Calculated properties

## rhombohedral MoH$_3$F$_3$ (space group R3m), at 4 GPa
HSE06+D3 results
change in volume: -3.891 %